| Compound | Space group | Theory | Result |
|---|---|---|---|
| Ce<sub>2</sub>O(CN<sub>2</sub>)<sub>2</sub> | C2/c | r²SCAN | field gradient Vzz (C) -4.11 ×10²¹ V/m²; field gradient's asymmetry (C) 0.07; field gradient Vzz (O) -0.97 ×10²¹ V/m²; field gradient's asymmetry (O) 0.34; quadrupole coupling size (O) 0.601 MHz; highest NQR line (O) 0.176 MHz |
| TiNb<sub>3</sub>Mo | Cm | r²SCAN | field gradient Vzz (Ti) -1.04 ×10²¹ V/m²; field gradient's asymmetry (Ti) 0.32; quadrupole coupling size (Ti) 6.22 MHz; highest NQR line (Ti) 1.32 MHz; field gradient Vzz (Mo) 2.48 ×10²¹ V/m²; field gradient's asymmetry (Mo) 0.65 |
| Ti2AuZn | P4/mmm | r²SCAN | field gradient Vzz (Ti) 2.21 ×10²¹ V/m²; field gradient's asymmetry (Ti) 0.80; quadrupole coupling size (Ti) 13.2 MHz; highest NQR line (Ti) 2.64 MHz; field gradient Vzz (Zn) -4.35 ×10²¹ V/m²; field gradient's asymmetry (Zn) 0.00 |
| Ca2Ir2Sn | Immm | r²SCAN | field gradient Vzz (Ca) -3.45 ×10²¹ V/m²; field gradient's asymmetry (Ca) 0.60; quadrupole coupling size (Ca) 3.40 MHz; highest NQR line (Ca) 0.702 MHz; field gradient Vzz (Sn) 23.4 ×10²¹ V/m²; field gradient's asymmetry (Sn) 0.74 |